Pb<sub>4</sub>SSe<sub>2</sub>Te (space group Cccm) was studied in DFT-PBEsol, where its ΔE vs. I-4m2 order equals -9.391 meV atom⁻¹.